Computed values

compound & space group & theory & bulk modulus [GPa] \\
\hline
TaW & P4/nmm & r²SCAN & 255 \\